{"formula": "Ga7N2P2As3", "sg": "R3m", "xc": "PET-MAD-S 1.6 (machine-learned potential)", "formation energy [eV per atom]": -0.3}
{"formula": "HfNi3Si4", "sg": "Pm, monoclinic", "xc": "vdW-DF-cx", "remark": "doubtful: it includes the strain energy of another functional's geometry", "formation energy [eV per atom]": -0.5}
{"formula": "InAlPSb", "sg": "P21/m", "xc": "hybrid DFT (HSE06)", "formation energy [eV per atom]": -0.1}
{"formula": "CoVAl", "sg": "I4mm, tetragonal", "xc": "DFT (PBEsol)", "formation energy [eV per atom]": -0.3}
{"formula": "Cs2SiF6", "sg": "Fm-3m, cubic", "experimental value": "formation enthalpy -2801 kJ/mol (298 K)", "xc": "DFT (LDA)", "remark": "doubtful: it includes the strain energy of another functional's geometry", "formation energy [eV per atom]": -3.4}
{"formula": "ordered Sr0.8Ba0.2S", "sg": "I4/mmm, tetragonal", "xc": "WC", "formation energy [eV per atom]": -2.4}
{"formula": "ScNiC2", "sg": "Amm2, orthorhombic", "xc": "MACE-MPA-0 (machine-learned potential)", "formation energy [eV per atom]": -0.4}
{"formula": "ordered Zr0.5Ti1.5Pd2InSb", "sg": "C2, monoclinic", "xc": "DFT (PBEsol)", "formation energy [eV per atom]": -0.6}
{"formula": "NbTaAl", "sg": "P63/mmc, hexagonal", "xc": "DFT (r2SCAN)", "formation energy [eV per atom]": -0.2}
{"formula": "PtPdZnGa", "sg": "P4mm, tetragonal", "xc": "vdW-DF2", "formation energy [eV per atom]": -0.4}
{"formula": "SrCa2WN4", "sg": "Pmn21, orthorhombic", "xc": "PET-MAD-S 1.6 (machine-learned potential)", "formation energy [eV per atom]": -1.3}
{"formula": "Cr3Co", "sg": "Pm-3n, cubic", "xc": "rSCAN", "remark": "doubtful: it includes the strain energy of another functional's geometry", "formation energy [eV per atom]": 0.3}